## reactant complex of the gas-phase abstraction Cu(Me-amd) + NH2 → Cu(CH3NC(CH3)NCH2) + NH3, doublet; Me-amd: N,N'-dimethylacetamidinate
ωB97X-D3(BJ) results
entropy at 298 K and 1 bar relative to the separated reactants: -148.5 J/(mol K)
Cu-N distance (additional bond between the two reactants): 1.79 Å
Cu-N Mayer bond order (additional bond between the two reactants): 1.09
total Hirshfeld charge on the first reactant's atoms: 0.24 e
net spin population on the first reactant's atoms: 0.68

## the reactant complex of the gas-phase ligand exchange IrCl3 + AlH(CH3)2 → IrHCl2 + Al(CH3)2Cl, triplet
ωB97X-D3(BJ) results
entropy at 298 K and 1 bar relative to the separated reactants: -184.8 J/(mol K)
Ir-Al distance (additional bond between the two reactants): 2.72 Å
Ir-Al Mayer bond order (additional bond between the two reactants): 0.24
Ir-C distance (additional bond between the two reactants): 2.11 Å
Ir-C Mayer bond order (additional bond between the two reactants): 0.70
total Hirshfeld charge on the first reactant's atoms: -0.10 e

## reactant complex of the gas-phase protolysis SiCl(CH3)2(N(CH3)2) + HCl → SiCl2(CH3)(N(CH3)2) + CH4, spin singlet
ωB97X-D3(BJ) results
entropy at 298 K and 1 bar relative to the separated reactants: -138.0 J/(mol K)
N-H distance (additional bond between the two reactants): 1.55 Å
N-H Mayer bond order (additional bond between the two reactants): 0.17
total Hirshfeld charge on the first reactant's atoms: 0.19 e

## product complex of the gas-phase abstraction Ni(tmeda)Cl2 + O → Ni(CH3N(CH2)CH2CH2N(CH3)CH3)Cl2 + OH, triplet; tmeda: tetramethylethylenediamine
ωB97X-D3(BJ) results
remark: spin-contaminated
entropy at 298 K and 1 bar relative to the separated reactants: -122.8 J/(mol K)
Ni-O distance (additional bond between the two reactants): 2.00 Å
Ni-O Mayer bond order (additional bond between the two reactants): 0.46
Cl-O distance (additional bond between the two reactants): 2.41 Å
Cl-O Mayer bond order (additional bond between the two reactants): 0.35
total Hirshfeld charge on the first reactant's atoms: 0.20 e

## reactant complex (RC) of the oxidative addition RhCl(CO)(g) + HBr(g) → RhHBrCl(CO)(g), triplet state
ωB97X-D3(BJ) results
entropy at 298 K and 1 bar relative to the separated reactants: -111.9 J/(mol K)
total Hirshfeld charge on the first reactant's atoms: -0.08 e
net spin population on the first reactant's atoms: 1.90

## the reactant complex of the gas-phase reaction Ru(C2H5)Cp(CO)2 + HOSiH2OSiH2OH → Ru(OSiH2OSiH2OH)Cp(CO)2 + C2H6, singlet; path: proton relay through the neighboring OH; second reactant: a molecular model of a pair of neighbouring silanols; surface modeled: silica
ωB97X-D3(BJ) results
entropy at 298 K and 1 bar relative to the separated reactants: -179.9 J/(mol K)
total Hirshfeld charge on the first reactant's atoms: 0.04 e

## reactant complex of the gas-phase oxidative addition Ru(cymene) + HBr → RuH(cymene)Br, triplet; cymene: p-cymene
ωB97X-D3(BJ) (ωB97X-V for some structures) results
entropy at 298 K and 1 bar relative to the separated reactants: -129.2 J/(mol K)

## post-reaction complex of the ligand exchange SiHI2CH3 + Al(CH3)3 → SiI2(CH3)2 + AlH(CH3)2 in the gas phase, spin singlet
ωB97X-D3(BJ) results
entropy at 298 K and 1 bar relative to the separated reactants: -172.8 J/(mol K)
I-Al distance (additional bond between the two reactants): 2.85 Å
I-Al Mayer bond order (additional bond between the two reactants): 0.35
total Hirshfeld charge on the first reactant's atoms: 0.09 e

## reactant complex (RC) for the ligand-exchange reaction GaH(CH3)2 + AlH3 → GaH2(CH3) + AlH2(CH3) in the gas phase, spin singlet
ωB97X-D3(BJ) results
entropy at 298 K and 1 bar relative to the separated reactants: -155.7 J/(mol K)
Ga-Al distance (additional bond between the two reactants): 2.59 Å
Ga-Al Mayer bond order (additional bond between the two reactants): 0.33
H-Al distance (additional bond between the two reactants): 1.73 Å
H-Al Mayer bond order (additional bond between the two reactants): 0.52
total Hirshfeld charge on the first reactant's atoms: 0.06 e

## reactant-side complex (gas-phase protolysis, W(NH2)3Br2 + NH3 → W(NH2)4Br + HBr), in the doublet electronic state
ωB97X-D3(BJ) results
entropy at 298 K and 1 bar relative to the separated reactants: -144.2 J/(mol K)
total Hirshfeld charge on the first reactant's atoms: -0.22 e
net spin population on the first reactant's atoms: 1.00

## product complex of the gas-phase ligand exchange Pt(MeCp)(CH3)3 + SiCl4 → Pt(MeCp)(CH3)2Cl + SiCl3CH3, spin singlet
ωB97X-D3(BJ) results
entropy at 298 K and 1 bar relative to the separated reactants: -159.4 J/(mol K)
total Hirshfeld charge on the first reactant's atoms: 0.26 e

## reactant-side complex (gas-phase protolysis, WOCl4 + PH3 → WO(PH2)Cl3 + HCl), spin singlet
ωB97X-D3(BJ) results
entropy at 298 K and 1 bar relative to the separated reactants: -144.8 J/(mol K)
total Hirshfeld charge on the first reactant's atoms: -0.19 e